First-principles data

| Formula | Symmetry | System | Method | Remark | Result |
|---|---|---|---|---|---|
| wolframite-type InTaO4 | - | substitutional Pd on the Ta site (PdTa), sublattice concentration 1/4 | HSE06 | - | energy of substitution 11.68 eV |
| CdHg4Se3Te2 | Imm2, No. 44 | (100) surface plane, 6.7 Å thin film | HSEsol | - | calculated direct band gap 1.182 eV |
| CrRh | Cmmm, No. 65 | (100) surface plane, 8.6 Å thin film | r²SCAN | - | density of states N(E) averaged over approximately EF ± 0.2 eV 1.317 states/eV per atom |
| chalcopyrite AgGaSe2 | - | substitutional Cu on the Ag site (CuAg), sublattice concentration 1/10 | r²SCAN | - | cell parameter a 5.962 Å; lattice parameter c 11.04 Å; avg. dopant–NN distance (4 neighbors) 2.450 Å; per-atom volume change ΔV/V0 -1.327 % |
| CaYNi4Si4 | Cmmm | Au substituting for Ni, 1 in 12 | PET-OMat-S (machine-learned potential) | - | energy of substitution 0.72 eV |
| SrLaAuSTe2 | Cmcm, No. 63 | - | PBEsol | doubtful: two programs disagree under PBEsol | electron band mass 0.43 m₀ |
| Zr2NbPd | P4/mmm | - | PBEsol | - | density of states N(E) averaged over approximately EF ± 0.2 eV 0.790 states/eV per atom; mean Fermi speed 3.673 10⁵ m/s; Voigt–Reuss–Hill shear modulus 44.07 GPa; Hill Young's modulus EH 119.8 GPa; C11 183.9 GPa; C12 143.9 GPa |
| AlGeP | P3m1, No. 156 | substitutional Pb on the Ge site (PbGe) (next to 1 Al and 3 Ge), sublattice concentration 1/8 | r²SCAN | - | energy of substitution 1.21 eV |
| AuCu8 | I4/mmm, No. 139 | (101) surface plane, 9.9 Å thin film | r²SCAN | - | mean nearest-neighbour (NN) spacing 2.457 Å; geometric slab thickness excluding atomic radii 8.464 Å; shortest interatomic distance 2.400 Å |
| KCaBr3 | R-3, No. 148 | (10-11) surface plane, 12.5 Å thin film | PBEsol | - | E_surf 0.23 J m⁻² |
| Fe4Co | Fmmm, No. 69 | (010) surface plane, 7.9 Å thin film | PBEsol | doubtful: two programs disagree under PBEsol | density of states N(E) averaged over approximately EF ± 0.2 eV 1.073 states/eV per atom; degree of spin polarisation around EF -14.17 % |
| Ir2CoPt | R3m | (11-20) surface, 8.1 Å film | HSE06 | - | calculated bandgap 0.00 eV |